Simulation summary

1. ordered Ta₀.₅Nb₀.₅Te₂ in P6̄m2, No. 187, neutral Te vacancy (V_Te) (next to 3 Nb), 24-atom cell, from the pure elements: PET-OMAD-S (machine-learned potential) (remark: doubtful: it includes the strain energy of another functional's geometry) energy of formation 2.46 eV